rhombohedral antimony, Ga substitutional, site fraction 1/32 / PET-OMAD-S (machine-learned potential) / substitution energy 0.23 eV
B2 FeCo in Pm-3m, Mn substituting for Fe, 1 in 16 / PET-OMat-S (machine-learned potential) / substitution energy -0.07 eV
HfSiC₂ in Cm, Ga incorporated on the Si sublattice (site 1 of 4), site fraction 1/12 / GGA-PBE (remark: doubtful: it includes the strain energy of another functional's geometry) / substitution energy 1.43 eV
Zr₄WC₅ in R-3m, Ta incorporated on the Zr sublattice (site 1 of 2), site fraction 1/16 / r²SCAN (remark: doubtful: it includes the strain energy of another functional's geometry) / substitution energy 0.47 eV
PbGeSi₁₄ in P-42m, Ga incorporated on the Si sublattice (site 5 of 5), site fraction 1/28 / GGA-PBEsol (remark: doubtful: it includes the strain energy of another functional's geometry) / substitution energy 0.22 eV
hexagonal rhenium diboride, C incorporated on the B sublattice, site fraction 1/16 / PET-OMat-S (machine-learned potential) / substitution energy 1.70 eV
In₂S₃ (indium sulfide) in R-3c, Hg incorporated on the In sublattice, site fraction 1/12 / DFT-LDA / substitution energy 2.29 eV
hcp silver in P6₃/mmc, Ge substitutional, site fraction 1/36 / GGA-PBEsol (remark: doubtful) / substitution energy -0.06 eV
SiGeC2 in P-4m2, As substituting for C (next to 4 Si), 1 in 16 / GGA-PBEsol / substitution energy 3.01 eV
wurtzite zinc telluride, Br incorporated on the Te sublattice, site fraction 1/18 / DFT-LDA (remark: doubtful: it includes the strain energy of another functional's geometry) / substitution energy 0.51 eV
WSiC₂ in P6₃mc, Bi incorporated on the Si sublattice, site fraction 1/8 / r2SCAN+D3(BJ)-ATM+SOC (remark: doubtful: it includes the strain energy of another functional's geometry) / substitution energy 4.27 eV
LaCl₃ (lanthanum chloride) in P-3, Se incorporated on the Cl sublattice, site fraction 1/18 / SevenNet-0 (machine-learned potential) / substitution energy 2.39 eV